{"formula": "the transition state of the gas-phase ligand exchange Si(CH3)3(N(CH3)2) + AlCl3 → SiCl(CH3)3 + Al(N(CH3)2)Cl2", "case": "singlet path", "xc": "ωB97X-D3(BJ)", "Al-N distance (forming bond) [Å]": 1.85, "Al-N Mayer bond order (forming bond)": 0.85}
{"formula": "transition state of the gas-phase ligand exchange Cu(iPr-amd) + AlCl3 → CuCl + Al(iPr-amd)Cl2", "case": "singlet path, step 2 of 2; iPr-amd: N,N'-diisopropylacetamidinate", "xc": "ωB97X-D3(BJ)", "Al-N distance (bond that the reaction forms) [Å]": 1.87, "Al-N Mayer bond order (bond that the reaction forms)": 1.18}
{"formula": "gas-phase protolysis Al(N(CH3)2)3 + HI → Al(N(CH3)2)2I + HN(CH3)2", "xc": "ωB97X-D3(BJ)", "Al-N distance (reacting bond in the first reactant) [Å]": 1.78, "Al-N Mayer bond order (reacting bond in the first reactant)": 1.11, "Hirshfeld charge on the Al in the first reactant [e]": 0.58, "H-I distance (reacting bond in the second reactant) [Å]": 1.61, "H-I Mayer bond order (reacting bond in the second reactant)": 0.99}
{"formula": "transition state of the gas-phase ligand exchange Cu(iPr-amd) + Al(CH3)3 → Cu(CH3) + Al(iPr-amd)(CH3)2", "case": "singlet path, step 2 of 2; iPr-amd: N,N'-diisopropylacetamidinate", "xc": "ωB97X-D3(BJ)", "Al-N distance (bond that the reaction forms) [Å]": 1.91, "Al-N Mayer bond order (bond that the reaction forms)": 1.04}
{"formula": "intermediate of the gas-phase ligand exchange Cu(iPr-amd) + AlH(CH3)2 → CuH + Al(iPr-amd)(CH3)2", "case": "singlet, with both the old and the new bonds; iPr-amd: N,N'-diisopropylacetamidinate", "xc": "ωB97X-D3(BJ)", "Al-N distance (bond that the reaction forms) [Å]": 1.97, "Al-N Mayer bond order (bond that the reaction forms)": 0.65}